{"formula": "rhombohedral barium titanate", "case": "Zn at the Ba position (Zn_Ba)", "xc": "r²SCAN", "remark": "the spin is unsure", "unpaired electrons (charge +4)": 2, "unpaired electrons (charge +2)": 0.0, "unpaired electrons (charge 0)": 0.0, "local moment on the Zn atom (charge +4, in its PAW sphere) [μB]": 0.08}
{"formula": "Al3 Ga1 P4", "sg": "P-43m", "case": "Co at the Ga position (Co_Ga), an ordered alloy", "xc": "r²SCAN", "unpaired electrons (charge +1)": 1, "unpaired electrons (charge -1)": 3, "local moment on the Co atom (charge +1, in its PAW sphere) [μB]": 0.97, "local moment on the Co atom (charge -1, in its PAW sphere) [μB]": 2.21}
{"formula": "rutile germanium dioxide", "sg": "P4_2/mnm", "case": "W at the Ge position (W_Ge)", "xc": "r²SCAN", "remark": "the spin is unsure", "unpaired electrons (charge +2)": 0.0, "unpaired electrons (charge +1)": 1}
{"formula": "Mg1 Se2 Zn1", "sg": "P-4m2", "case": "K interstitial (K_i), an ordered alloy", "xc": "r2SCAN+rVV10", "remark": "a lower state may be missing", "unpaired electrons (charge +1)": 0.0, "unpaired electrons (charge 0)": 1, "local moment on the K atom (charge 0, in its PAW sphere) [μB]": 0.00}
{"formula": "Ga7AlAs8", "sg": "F-43m", "case": "Bi on Ga's site, an ordered alloy, on the 4a site with 4 As neighbours at a mean 2.46 Å", "xc": "r²SCAN", "unpaired electrons (charge +2)": 0.0, "unpaired electrons (charge +1)": 1, "unpaired electrons (charge 0)": 0.0, "local moment on the Bi atom (charge +1, in its PAW sphere) [μB]": 0.00}
{"formula": "orthorhombic tantalum(V) nitride", "case": "Pd at the Ta position (Pd_Ta), on the 4c site with 6 N neighbours at a mean 2.08 Å", "xc": "r²SCAN", "remark": "the spin is unsure", "unpaired electrons (charge +3)": 0.0}
{"formula": "luzonite-type Ga3AlAs4", "case": "Pt interstitial (Pt_i), an ordered alloy", "xc": "r²SCAN", "remark": "the spin is unsure; a lower state may be missing", "unpaired electrons (charge +1)": 1, "unpaired electrons (charge 0)": 0.0, "local moment on the Pt atom (charge +1, in its PAW sphere) [μB]": 0.22}
{"formula": "galena (lead sulfide)", "sg": "Fm-3m", "case": "Re at the Pb position (Re_Pb)", "xc": "r2SCAN+rVV10", "remark": "the spin is unsure", "unpaired electrons (charge +2)": 3, "local moment on the Re atom (charge +2, in its PAW sphere) [μB]": 2.25}
{"formula": "Zn2SnO4", "sg": "P4122", "case": "Ti on Zn's site, on the 4a site with 6 O neighbours at a mean 2.13 Å", "xc": "r²SCAN", "remark": "the spin is unsure", "unpaired electrons (charge +2)": 0.0, "unpaired electrons (charge +1)": 1}
{"formula": "HZO (HfZrO4)", "sg": "P2_1", "case": "Br at the O position (Br_O), an ordered alloy, on the 2a site with 2 Zr + 1 Hf + 1 O neighbours at a mean 2.21 Å", "xc": "r²SCAN", "unpaired electrons (charge +1)": 0.0, "unpaired electrons (charge 0)": 1}
{"formula": "Zn4SeS3", "sg": "P-43m", "case": "In on Zn's site, an ordered alloy", "xc": "r²SCAN", "unpaired electrons (charge +1)": 0.0, "unpaired electrons (charge 0)": 1, "unpaired electrons (charge -1)": 0.0}
{"formula": "Cd1 Mg3 Te4", "sg": "P-43m", "case": "La at the Cd position (La_Cd), an ordered alloy", "xc": "r2SCAN+rVV10", "unpaired electrons (charge +1)": 0.0, "unpaired electrons (charge 0)": 1}